DFT-PBEsol gives the (010) surface of BaPb4Se5 in Immm (12.4 Å film) a γ_surf of 0.24 J m-2. DFT-PBEsol gives the (11-20) face of LiO (lithium peroxide) in P-6m2 (4.7 Å thick film) a γ_surf of 1.02 J m-2. DFT-PBEsol gives the (110) surface of CsBiN in C2/m (9.2 Å film) a γ_surf of 0.21 J m-2. DFT-r2SCAN gives a Cu2ZrSSeTe(001) slab in C2/m (7.0 Å thick film) a γ_surf of 0.39 J m-2. DFT-PBEsol gives the (11-20) surface of Cu4GaTe5 in R3m (4.2 Å film) a γ_surf of 0.32 J m-2. BLYP gives the (100) surface of Y2RhSi2 in P4/mbm (13.0 Å film) (remark: doubtful: it includes the strain energy of another functional's geometry) a γ_surf of 1.00 J m-2. DFT-r2SCAN gives a La2GaTe(11-20) slab in R-3m (8.6 Å thick film) a γ_surf of 0.91 J m-2. DFT-HSE06 predicts that a Hf2TiNbN4(100) slab in I-4m2 (6.6 Å thick film) (remark: doubtful: it includes the strain energy of another functional's geometry) has a γ_surf of 1.45 J m-2. TM predicts that a Ru3CuAl2(11-20) slab in P-3m1 (8.4 Å thick film) (remark: doubtful: it includes the strain energy of another functional's geometry) has a γ_surf of 2.66 J m-2. r2SCAN+D3(BJ)-ATM gives a MgGaAs(001) slab in C2 (7.5 Å thick film) a γ_surf of 0.45 J m-2. DFT-PBEsol gives a K2Pd3Te4(001) slab in Fmmm (13.5 Å thick film) a γ_surf of 0.09 J m-2. DFT-HSE06 gives a La3Sb(311) slab in Pm-3m (8.9 Å thick film) (remark: doubtful: it includes the strain energy of another functional's geometry) a γ_surf of 0.81 J m-2. SevenNet-l3i5 (machine-learned potential) gives the (010) surface of CsHgFCl2 in P21/m (11.2 Å film) a γ_surf of 0.09 J m-2. GAM gives a CaNi4Sn6(001) slab in I-42m (14.0 Å thick film) (remark: doubtful: it includes the strain energy of another functional's geometry) a γ_surf of 0.39 J m-2. WC predicts that the (100) surface of YAgSi in Pnma (14.1 Å film) (remark: doubtful: it includes the strain energy of another functional's geometry) has a γ_surf of 1.60 J m-2. MACE-MPA-0 (machine-learned potential) predicts that a Ti2Fe3Pt4(001) slab in C2/m (23.0 Å thick film) has a γ_surf of 2.31 J m-2. As measured, GaP (F-43m) has a surface energy of 2 J/m² (single crystal, (111) face, indentation bend fracture). PBEsol+D3(BJ) predicts that the (001) surface of rock-salt GaP in Fm-3m (5.1 Å film) (remark: doubtful: it includes the strain energy of another functional's geometry) has a γ_surf of 0.91 J m-2. DFT-r2SCAN predicts that the (010) face of Mo2C (dimolybdenum carbide) in Pnnm (13.0 Å thick film) has a γ_surf of 3.11 J m-2. r2SCAN+SOC predicts that a Sr2PtZn(100) slab in P21/m (5.8 Å thick film) has a γ_surf of 0.56 J m-2. DFT-HSE06 predicts that a TaNb2Mo3(110) slab in P4/mmm (9.0 Å thick film) (remark: doubtful: it includes the strain energy of another functional's geometry) has a γ_surf of 2.90 J m-2. r2SCAN+rVV10 gives a Hf3Pd2NiGaAl2(010) slab in Amm2 (12.2 Å thick film) a γ_surf of 2.40 J m-2. MACE-MPA-0 (machine-learned potential) gives a Ni4Cu3(100) slab in I4/mmm (3.7 Å thick film) a γ_surf of 2.01 J m-2. HISS predicts that the (101) surface of InGaTe2 in I4/mcm (10.4 Å film) (remark: doubtful: it includes the strain energy of another functional's geometry) has a γ_surf of 0.34 J m-2. PET-MAD-S 1.6 (machine-learned potential) gives the (11-20) surface of CdZn4Se4Te in R3m (6.1 Å film) a γ_surf of 0.36 J m-2.